Computed values

Q: What does HISS give for a platinum-on-gallium substitution in beta-gallium sesquioxide (Ga site with 6 O ligands, mean bond length 2.00 Å, net spin moment 1 μB when the charge is 0 and 0 μB when it is -1) (remark: the host also self-traps holes; such values missed their lab check)?
A: The vertical emission energy for radiative capture of a hole by the defect in charge state -1 is 3.13 eV.

Q: What does HSE06-D3//r²SCAN+rVV10 give for In(acac)3 adsorbed on bare bixbyite In2O3(111) (non-dissociative adsorption, θ = 0.56 nm⁻²) (remark: not checked against measurements; partly dissociated, with a bond stretched by over 18%)?
A: The binding energy to the surface (negative if bound) is -3.33 eV.

Task: estimate the r²SCAN + transition-state theory result for an O vacancy in amorphous In-Ga-Zn oxide (In:Ga:Zn = 4:1:1) (174-atom sample no. 4) (remark: a learned potential made the glass; not checked against measurements; corrected for the glass's own relaxation).
Answer: log10 of the defect diffusivity in cm²/s, charge +2, 100 °C -16.8, log10 of the defect diffusivity in cm²/s, charge +2, 200 °C -13.4, log10 of the defect diffusivity in cm²/s, charge +2, 300 °C -11.2 and log10 of the defect diffusivity in cm²/s, charge +2, 400 °C -9.7

Q: What does r2SCAN give for an In atom (bonded to 5 O; 3.92 Å from the defect) at an O vacancy holding one H (charge -1; as H on metal; the missing O was bonded to 1 In, 1 Ga and 1 Zn; nearest metals In at 2.0 Å, Zn at 2.0 Å, Ga at 2.0 Å, Ga at 3.0 Å and Zn at 3.7 Å) in amorphous InGaZnO4 of low density (4.75 g/cm³) (remark: not checked against measurements; a learned potential made the glass; it may ionize in a larger cell; metals trap two of the electrons, and in HSE06 such forms are almost never as stable as charge +1; without the cell's charged background, about 0.2 eV higher per unit of positive charge; with the core hole its sign may differ)?
A: The initial-state indium 1s core-electron binding energy minus its mean value in the film without defects is -0.03 eV and the ΔEB(In 1s, initial state) with respect to the same site in the defect-free cell is -0.23 eV.

Task: estimate the r²SCAN + Landauer transport result for Mn at the Σ9 (221)[1-10] symmetric tilt grain boundary in fcc Cu (substituting for Cu, 1.3 solute atoms per nm²) (remark: this method missed its lab check on pure metals' clean boundaries; the functionals differ widely on the added resistance; what a magnetic solute adds depends strongly on the functional; may not be converged).
Answer: spin-resolved specific resistance (spin up) 0.490 fΩ m² and specific resistance for spin-down electrons 0.566 fΩ m²

Task: estimate the PBEsol result for perovskite SrTiO3 ((111) film clamped to the lattice of SrNbO3, space group Cc, pseudocubic axes a ≤ b ≤ c, single domain at 0 K and fixed strain) (remark: the same calculation in r2SCAN+rVV10 missed its lab check; the cell is polar, so this may be a frozen ferroelectric's response; omits the quantum motion that keeps real SrTiO3 non-polar).
Answer: effective dielectric constant perpendicular to the film plane over a ±1 MV/cm field range 61.8, out-of-plane polarization change ΔP⊥ under a field of 1 MV/cm applied in the stiffer sense 5.16 μC/cm² and ESD (1 MV/cm, field normal to film, stiffer sense) 2.58 J/cm³

Task: estimate the rev-vdW-DF2//r²SCAN+rVV10 result for MoF6 adsorbed on bare rutile SnO2(110) (coverage 0.78 per nm², intact) (remark: not checked against measurements; the gap nearly closes, so it's sensitive to the cell and method; depends on the slab's thickness; at best metastable, as a reacted form is lower in r2SCAN+rVV10).
Answer: binding energy to the surface (negative if bound) -0.68 eV

Task: estimate the HSE06 result for a zinc-on-scandium substitution in monoclinic scandium aluminum nitride ScAl7N8 (Cm, no. 8) (ordered alloy) (remark: not checked against measurements).
Answer: emission bandwidth at 300 K for electron capture by a center of charge 0 0.55 eV

Q: What does PBEsol + transition-state theory with r²SCAN vibrations give for tetragonal dihafnium silicide (I4/mcm, no. 140) (Si excess of 0.2 at.%) (remark: the same calculation in r2SCAN missed its lab check on diffusion in compounds; a lower path may exist)?
A: The Ea of Hf net-transport diffusivity (not tracer) at 300 °C, ∥ c is 4.29 eV, the base-10 logarithm of the net-transport diffusion coefficient of hafnium along [001], as distinct from its tracer value, in cm²/s at 100 °C is -62.1, the base-10 logarithm of the net-transport diffusion coefficient of hafnium along [001], as distinct from its tracer value, in cm²/s at 300 °C is -41.9 and the base-10 logarithm of the net-transport diffusion coefficient of hafnium along [001], as distinct from its tracer value, in cm²/s at 400 °C is -36.3.

Task: estimate the rev-vdW-DF2 result for Ru substituting for S in free-standing monolayer 2H-MoS2.
Answer: charge state with the lowest formation energy at midgap EF 0.00 e

Q: What does r²SCAN+rVV10//rev-vdW-DF2 give for IrI3* -> IrI2* + I* on IrSi(011) with Si termination, in the b < a < c setting (remark: the same calculation in rev-vdW-DF2 missed its lab check)?
A: The barrier height from the adsorbed reactant to the transition state is 0.34 eV.

Task: estimate the binary-encounter-Bethe (BEB) theory on Hartree-Fock orbitals with an ωB97M-V threshold result for gaseous Si(CF3)2 (name: bis(trifluoromethyl)silicon) (remark: not checked against measurements).
Answer: electron-impact ionisation rate coefficient for Maxwellian electrons at kT = 2 eV 1.1e-16 m³/s, electron-impact ionisation rate coefficient for Maxwellian electrons at kT = 3 eV 9.4e-16 m³/s, electron-impact ionisation rate coefficient for Maxwellian electrons at kT = 5 eV 7.1e-15 m³/s and electron-impact ionisation rate coefficient for Maxwellian electrons at kT = 10 eV 4.7e-14 m³/s